DFT results

* Pt3Pd2 (space group R-3m): GGA-PBEsol lattice parameter along the a axis 2.750 angstrom, c-axis length 33.87 angstrom, theoretical density 17.92 g/cm3, average nearest-neighbor distance 2.750 angstrom, smallest interatomic separation 2.750 angstrom
* Ti2HfCN2 (space group P-3m1), Bi substituting for Ti, 1 in 8: rSCAN electronic DOS in a window of about ±0.4 eV centered on the Fermi energy 0.305 states/eV per atom
* Hf2ZrC3 (space group C2/m): r²SCAN average nearest-neighbor distance around C (CN = 6) 2.330 angstrom
* PtNiGeSi(010) surface (space group P2₁/m), 3.5 Å thick film: GGA-PBEsol surface energy 1.3 J/m²